## NiAuS$_2$ (P6$_3$/mmc)
r²SCAN results
optical absorption per unit volume of a small spherical particle in water between 400 and 700 nm: 15 μm²/μm³
optical absorption per unit volume of a small spherical particle in water between 700 and 1350 nm: 6.9 μm²/μm³

## Sc3Ir7B2 (Cmmm)
r²SCAN results
Re ε$_r$ at 633 nm wavelength: 8.7
imaginary part of the dielectric constant at a wavelength of 633 nm: 22

## RbGd2Ag3Te5 (Cmcm)
r2SCAN+rVV10 results
calculated E$_g$^dir: 1.16 eV
calculated band gap with SOC: 1.00 eV

## Eu$_3$BeO$_5$ (Pnma)
r²SCAN results
worst-axis ρ$_{0λ}$: 186 ×10⁻¹⁶ Ω m²
spin polarization of the current: 100 %

## NaZnPSe$_4$ (I$\bar{4}$)
r2SCAN+rVV10 shifted to the HSE06 gap results
n(E ⊥ c) at 589 nm: 2.50
n$_c$(589 nm): 2.33

## C2H2AgN7O4 (P212121)
r2SCAN+rVV10 results
mean Bader effective charge Q$_B$ of Ag: 0.75 e
mean Bader effective charge Q$_B$ of C: 0.47 e
mean Bader effective charge Q$_B$ of O: -0.55 e
mean Bader effective charge Q$_B$ of N: 0.01 e
mean Bader effective charge Q$_B$ of H: 0.23 e

## HgI2 (I41/amd)
r2SCAN+rVV10 results
minimum Hg–I interatomic distance: 2.81 Å

## Ba$_2$ZrTiS$_6$ (R$\bar{3}$m)
r²SCAN results
mean Bader effective charge Q$_B$ of Ba: 1.58 e
mean Bader effective charge Q$_B$ of Zr: 2.16 e
mean Bader effective charge Q$_B$ of Ti: 1.89 e
mean Bader effective charge Q$_B$ of S: -1.20 e

## Al$_2$MoF$_9$ (P$\bar{3}$m1)
HSE06 results
maximum absolute site-projected moment within Mo spheres: 1.75 Bohr magnetons

## TbMn$_2$O$_5$ (Pbam)
r2SCAN+U results
M$_{tot}$ (excl. 4f): 0.00 μB per formula unit

## Rb2CeI4Cl2 (C2/m)
r2SCAN+rVV10 results
m*$_h$,b: 0.77 m_0
hole eff. mass (6° from bc-plane normal): 5.5 m_0
m$_h$* (6° from c): 13 m_0

## Hg$_2$CrF$_8$ (C2/m)
HSE06 results
calculated E$_g$^dir: 2.76 eV
calculated band gap with SOC: 2.62 eV

## Ba$_2$PdH$_6$ (Cmce)
r²SCAN results
E_above_hull: 0.0 meV per atom
cohesive energy of the solid: 3.04 eV/atom
D$_{calc}$: 4.96 g/cm^3

## Cr$_2$GaN MAX phase
r²SCAN results
d(log moment)/d(log volume): 0.99
bulk modulus: 151 GPa

## EuGa$_2$As$_2$O$_7$ (R32)
r2SCAN shifted to the HSE06 gap results
n(E ⊥ c) at 589 nm: 1.84
n$_c$(589 nm): 1.79

## RbNa2Ge17 (Fd-3m)
r²SCAN results
optical absorption per unit volume of a small spherical particle in water between 400 and 700 nm: 7.1 μm²/μm³
optical absorption per unit volume of a small spherical particle in water between 700 and 1350 nm: 13 μm²/μm³